DFT results

With DFT-PBEsol, we obtain for Cu₂LaSb₄Y in No. 99 (+1.2% strain applied along the [100] axis) a volume of 23 Å³/atom.
Calculations on C₅TaZr₄ in No. 139 (-0.8% strain applied along the [100] axis) with DFT-PBEsol yield a density of states within about 0.2 eV of the Fermi level of 0.203 states/eV per atom, an energy relative to the unstrained cell of 1.103 meV/atom and a uniaxial stress, positive in tension of -3.465 GPa.
With DFT-HSE06, we obtain for a sheet of ScSbSeTe2 (remark: doubtful) an electron affinity of 4.1 eV.
With PET-OMat-S (machine-learned potential), we obtain for Bi₂FeO₆Ru in No. 146 an elastic constant C44 of 36.44 GPa.
With rigid-ion Morse (force field), we obtain for Ba3SnTi2O9 in Amm2 (remark: doubtful; without LO-TO splitting) a highest zone-center phonon frequency of 705 cm-1.
Calculations on Ga₂KNaTe₄ in No. 97 (-1% strain applied along the [110] axis) with DFT-PBEsol yield a computed smallest direct gap of 0.508 eV.
With rev-vdW-DF2, we obtain for MoTaTe₄ in No. 187 a volume of 26 Å³/atom.
Calculations on GeS₄Sb₂ in No. 119 with r2SCAN+rVV10 yield a formation energy of -0.2 eV/atom.
With DFT-r2SCAN, we obtain for Au₅Pd₃Sn₈ in No. 164 ((0001) plane strained biaxially by +0.75%) a volume of 22 Å³/atom.
Calculations on IGZO (InGaZnO₄) in No. 160 with DFT-PBEsol yield a lattice constant a of 3.318 Å, a lattice constant c of 25.80 Å, a density of 6.359 g/cm³, a mean distance to the nearest neighbour of 1.985 Å, a shortest distance from Ga to its first shell of neighbours of 1.915 Å and a longest distance from Ga to its first shell of neighbours of 1.974 Å. Experimentally, InGaZnO4 (amorphous) has a density of 5.9 g/cm³ (film, X-ray reflectivity).
Calculations on rock-salt SrTe in Fm-3m with DFT-PBE yield a static dielectric constant of 12.
Calculations on S₂SnSr in No. 14 with DFT-PBE yield a computed smallest direct gap of 1.248 eV.
With DFT (LDA), we obtain for niobium arsenide (NbAs) in No. 225 a density of 8.027 g/cm³, a mean distance to the nearest neighbour of 2.589 Å, a lattice constant a of 5.178 Å and a mean distance from the As site to its 6 nearest neighbours of 2.589 Å. As measured, NbAs (tetragonal, I41md) has a density of 7.93 g/cm³.
With SevenNet-0 (machine-learned potential), we obtain for HfO₆Sc₂Sr in No. 155 a formation energy of -3.3 eV/atom.
With PET-OMat-S (machine-learned potential), we obtain for HfN₃W₂ in No. 10 a volume of 11 Å³/atom.
With DFT-PBEsol, we obtain for Cu2ZnSnS4 in I-4 (+1.6% biaxial strain in the (001) plane) an energy relative to the unstrained cell of 2.408 meV/atom and a mean in-plane stress, positive in tension of 1.303 GPa.
With GFN1-xTB (tight binding), we obtain for C₅Si₄Ta in No. 156 a bulk modulus of 184 GPa.
With DFT-PBEsol, we obtain for GeHgO₃ in No. 155 a lattice constant a of 5.503 Å, a lattice constant c of 13.45 Å, a density of 9.070 g/cm³, a mean distance to the nearest neighbour of 1.993 Å, a shortest distance from Hg to its first shell of neighbours of 2.195 Å and a longest distance from Hg to its first shell of neighbours of 2.195 Å.
With MACE-MPA-0 (machine-learned potential), we obtain for Al₆NbTi in No. 12 a bulk modulus of 142 GPa.
Calculations on erbium (Er) in No. 225 with WC yield a computed band gap of 0.0 eV. Experiment gives Er (P63/mmc) a band gap of 0 eV (a metal, no gap).
Calculations on AgF₄Li in No. 14 with PET-MAD-S 1.6 (machine-learned potential) yield a volume of 13 Å³/atom.
With DFT-r2SCAN, we obtain for delta-niobium nitride (remark: doubtful) a density of states within about 0.2 eV of the Fermi level of 0.433 states/eV per atom.
Calculations on dolomite-type B₂MgO₆Sn with PW91 yield a formation energy of -2.4 eV/atom.
Calculations on LaNaO₆Sn₂ in No. 121 with SevenNet-l3i5+D3(BJ) (machine-learned potential) yield a formation energy of -2.2 eV/atom.